DFT results

When the (001) surface of Nb2W (I4/mmm) (19.4 Å film) is calculated with HSE03, the density of states within about 0.2 eV of the Fermi level is 0.831 states/eV per atom. When cadmium replacing copper (Cd_Cu) (site 2 of 2) in rhombohedral Cu2SnCl6 (R3, No. 146) (substituted fraction x = 1/8) is calculated with rVV10 (remark: doubtful: the moment doesn't fit the electron count, so bands are partly filled on this k-mesh), the net spin moment of the cell is 0.748 μB and the largest spin moment on one atom is 0.113 μB. We ran DFT-LDA on AsP3 (R3) and found that its bulk modulus is 48 GPa. When tetragonal ordered CsKTe0.75Se0.25 (I4mm, No. 107) is calculated with DFT (PBEsol), the volume is 43.6 Å³/atom. We ran DFT (PBEsol) on Hg substituting for Ga in Sc2Ag3Ga2 (C2/m) (1 in 8) and found that its substitution energy is 0.71 eV. When a (001) film of HfZrCuSi4 (roughly 7 angstroms thick, using the ordered phase's crystallographic axes) is calculated with r2SCAN meta-GGA, the work function is 4.34 eV. When the orthorhombic CrFe2Rh3(010) surface (Cmmm, No. 65) (film 11.2 angstroms in thickness) is calculated with DFT (PBEsol) (remark: doubtful), the surface energy is 2.99 J/m2. We ran r2SCAN meta-GGA on a neutral Ni vacancy (site 3 of 3) in CrNi7 (P4/mmm) (32-atom cell) (remark: doubtful) and found that its net spin moment of the cell is 27.02 μB. We ran PET-OMAD-S (machine-learned potential) on the monoclinic Hf2Mo3Ge4(010) surface (P21/c, No. 14) (film 10.2 angstroms in thickness) and found that its surface energy is 2.01 J/m2. We ran SevenNet-l3i5 (machine-learned potential) on the neutral aluminum vacancy (V_Al) (site 1 of 3) in monoclinic Al3B3P4As2 (Cm, No. 8) (relative to the pure elements, supercell of 48 atoms) and found that its formation energy is 0.72 eV. We ran HSEsol+SOC on the tetragonal PdTl2(101) surface (I4/mcm, No. 140) (film 10.9 angstroms in thickness) and found that its computed band gap is 0.00 eV. In experiments on bulk PdTl2 (C16, I4/mcm), the band gap is 0 eV (a metal, no gap). When tetragonal Ru2IrSi3 (P4/mmm, No. 123) is calculated with mBEEF, the computed band gap is 0.00 eV. We ran MACE-MPA-0 (machine-learned potential) on trigonal InGaTe (P3m1, No. 156) and found that its formation energy is -0.20 eV/atom. We ran HSE06+D3 on a sheet of trigonal InSiS3 (P-31m, No. 162) (2 monolayers) and found that its mean distance to the nearest neighbour is 2.235 Å, its height between the outermost atoms is 10.09 Å and its mean spacing of the layers is 6.736 Å. When orthorhombic Cs2SnBrCl3I2 (Fmm2, No. 42) is calculated with DFT (PBEsol), the volume is 35.9 Å³/atom. When Pt substituting for Ni (next to 2 In, 6 Ni and 3 Sb) in Ni6In2SnSb (P-6m2) (1 in 24) is calculated with mBEEF, the density of states within about 0.4 eV of the Fermi level is 0.585 states/eV per atom.